At the HSE06@PBE level, the (10-10) surface of Ga6SbAs5 (P31m) (6.1 Å film) shows a calculated smallest valence-to-conduction band gap at the same k-point of 1.742 eV. According to GFN1-xTB (tight binding), tellurium incorporated on the selenium sublattice (Te$_{\mathrm{Se}}$) (site 3 of 4) in a sheet of PtSSe (1 in 12) has a calculated widest band gap in the vicinity of the Fermi level of 1.091 eV and a calculated energy separation between the highest filled and lowest empty states of 1.091 eV. At the r2SCAN meta-GGA level, monoclinic CoCu$_{2}$Al$_{4}$(100) surface (C2/m) (12.5 Å film) shows a vacuum work function of 4.19 eV. At the DFT (PBEsol) level, tetragonal Zr$_{2}$N(110) surface (I4$_{1}$/amd) (7.9 Å film) shows a vacuum work function of 3.25 eV. At the HSE06+D3(BJ) level, a neutral sulfur vacancy (V$_{\mathrm{S}}$) (site 5 of 5) in monoclinic Sn$_{2}$Pt$_{2}$S$_{5}$Se$_{3}$ (Pm) (24-atom cell) shows a calculated widest band gap in the vicinity of the Fermi level of 0.459 eV and a calculated energy separation between the highest filled and lowest empty states of 0.443 eV. At the HSE06+D3 level, a freestanding sheet of triclinic AlIn$_{2}$Se$_{3}$ (P1) (1 layer) shows a calculated smallest valence-to-conduction band gap at the same k-point of 2.911 eV. According to HSE06 hybrid DFT, a neutral hydrogen vacancy (V$_{\mathrm{H}}$) in rhombohedral K$_{2}$H$_{6}$SnO$_{6}$ (R$\bar{3}$) (60-atom cell, from the pure elements) has a defect formation enthalpy ΔH$_{f}$ of 2.99 eV. At the DFT (PBEsol) level, scandium incorporated on the niobium sublattice (Sc$_{\mathrm{Nb}}$) in η-Nb$_{3}$Cr$_{3}$C (1 in 12) shows an energy of substitution of 0.55 eV.